{"formula": "orthorhombic calcium yttrium scandium oxide (CaYScO4)", "sg": "Pnma", "xc": "HSE06", "calculated E_gap [eV]": 5.16}
{"formula": "CsSc2ThAsTe3", "sg": "P-3m1", "xc": "r²SCAN", "formation energy from the elements [eV/atom]": -1.45}
{"formula": "triclinic Ir4 K1 O24 Sr7 Ta4", "sg": "P-1", "xc": "r²SCAN", "mass per unit volume [g/cc]": 8.34, "signed distance to the hull of all other phases (positive above) [meV/atom]": 12, "cohesive energy of the solid [eV/atom]": 6.16, "DOS at the Fermi level [per eV per atom]": 0.28}
{"formula": "PtAl3", "sg": "Cmcm", "case": "(010) surface", "xc": "the study of adsorption in HSE06+D4 (starting from r²SCAN's structures)", "adsorption energy E_ads of CO calculated using HSE06 with the D4 dispersion correction [eV]": -1.22}
{"formula": "orthorhombic ordered Ge0.5Si0.5O2", "sg": "C222_1", "xc": "r²SCANh", "formation energy from the elements [eV/atom]": -2.40}
{"formula": "hexagonal lithium barium phosphide (LiBaP)", "sg": "P-6m2", "case": "(11-22) surface", "xc": "the study of adsorption in HSE06+D4 (starting from r²SCAN's structures)", "adsorption energy E_ads of CO calculated using HSE06 with the D4 dispersion correction [eV]": -0.98}
{"formula": "θ-Al2O3", "sg": "C2/m", "xc": "r²SCAN", "remark": "with most of the surface rearranged", "mean specific surface energy of the Wulff polyhedron [J/m^2]": 1.05, "fraction of the Wulff shape covered by the predominant {hkl} family [%]": 47, "particle flatness (Wulff model)": 1.41, "elongation of the equilibrium crystal shape": 1.1, "sphericity (Wulff construction)": 0.81, "ΔEf (5 nm particle) [eV/atom]": -3.197, "lab value": "Al2O3 (phase not stated): mean surface energy = 0.905 J/m² (face)"}
{"formula": "tetragonal O4 Te1 Zn1", "sg": "P4/m", "xc": "PBEsol", "mean specific surface energy of the Wulff polyhedron [J/m^2]": 0.28, "fraction of the Wulff shape covered by the predominant {hkl} family [%]": 86, "particle flatness (Wulff model)": 1, "elongation of the equilibrium crystal shape": 4.58, "ΔEf (5 nm particle) [eV/atom]": -1.057}
{"formula": "tetragonal titanium niobium oxide (TiNb2O6)", "sg": "P4_2/mnm", "xc": "r²SCAN", "largest atom-resolved magnetic moment [μB]": 0.38, "volume magnetization μ0M [T]": 0.22, "magnitude of the spin polarization at the Fermi level [%]": 54, "energy of the lowest non-ferromagnetic order relative to the ferromagnetic state [meV per magnetic atom]": 7.2}
{"formula": "(001) tetragonal Bi1 I2 La1 O2 surface", "sg": "P4mm", "xc": "r²SCAN+D4", "γ_surf [J/m^2]": 0.12}
{"formula": "trigonal magnesium titanium nitride (Mg3Ti2N4)", "sg": "P-3m1", "case": "(0001) surface", "xc": "the study of adsorption in HSE06+D4 (starting from r²SCAN's structures)", "HSE06-D4 Ead of Cl [eV]": -2.20, "adsorption energy E_ads of OH calculated using HSE06 with the D4 dispersion correction [eV]": -2.19, "E_ads(Cl) − E_ads(OH) (HSE06+D4) [eV]": -0.01}
{"formula": "(10-1) monoclinic B7 F64 Gd1 Sb8 surface", "sg": "Pm", "xc": "r²SCAN+rVV10", "remark": "perhaps lowered by a distortion", "γ_surf [J/m^2]": 0.15}
{"formula": "hexagonal zirconium selenide (ZrSe2)", "sg": "P6_3/mmc", "xc": "the study of doping limits (r²SCAN, against HSE06's band edges)", "lowest Fermi level attainable by p-type doping, referenced to the VBM [eV]": 0.22, "n-type pinning energy below the CBM [eV]": -0.90}
{"formula": "rhombohedral intermetallic RuPt", "sg": "R-3m", "xc": "OFR2", "magnetization M [Bohr magnetons per atom]": 0.00}
{"formula": "RbHf12B16Bi7", "sg": "P3m1", "xc": "r²SCAN+rVV10", "remark": "the magnetic order is undecided", "magnetization M [Bohr magnetons per atom]": 0.03}
{"formula": "hexagonal thorium germanide (ThGe)", "sg": "P6_3/mmc", "case": "(0001) surface", "xc": "r²SCAN", "vacuum work function [eV]": 4.57}